Simulation summary

Ge substituting for In (site 2 of 2) in In4Ga2P3Sb3 (P1) (1 in 8) was studied in MS-B86bl (remark: doubtful: it includes the strain energy of another functional's geometry), where its energy of substitution equals 0.93 eV. Al-site Pb (Pb_Al) in orthorhombic ordered Ga₁.₅Al₀.₅NP (Amm2) (1 in 4) was studied in r2SCAN, where its energy of substitution equals 3.50 eV. Within PBEsol, vanadium-site W (W_V) in trigonal C₂P₂Ti₃V (P3m1) (1 in 4) is found to have an energy of substitution of 0.48 eV. Re substituting for Mn (site 1 of 3) in MnGa (R-3m) (1 in 13) was studied in MACE-MPA-0 (machine-learned potential), where its energy of substitution equals 0.64 eV. Within HSE06, Cd substituting for Ga in Y2GaSnGe (P21/m) (1 in 6) is found to have an energy of substitution of 1.12 eV. Sc-site In (In_Sc) in rhombohedral N₂Sc₂Zr (R-3m) (1 in 14) was studied in HSE06, where its energy of substitution equals 1.94 eV. As-site Al (Al_As) in tetragonal As₂ScY₂ (P4/mbm) (1 in 12) was studied in HSE06 (remark: doubtful: it includes the strain energy of another functional's geometry), where its energy of substitution equals 2.41 eV. Al-site In (In_Al) (site 1 of 5) in trigonal Al₅N₆Sc (P3m1) (1 in 20) was studied in HSE06, where its energy of substitution equals 3.51 eV. Within PBEsol, Ti-site vanadium in cubic Cu₂Ti (Fd-3m) (1 in 8) is found to have an energy of substitution of 0.47 eV. Within PET-OMAD-S (machine-learned potential), Re-site Cd (Cd_Re) in cubic ReSTe (F-43m) (1 in 16) is found to have an energy of substitution of 1.89 eV. Within LDA, Si-site B (B_Si) (site 3 of 3) in rhombohedral CGe₆Si₇ (R3) (1 in 14) is found to have an energy of substitution of 0.78 eV. Ge-site Sn (Sn_Ge) in tetragonal Al₂BaGe₂ (I4/mmm) (1 in 10) was studied in AM05 (remark: doubtful: it includes the strain energy of another functional's geometry), where its energy of substitution equals 0.46 eV.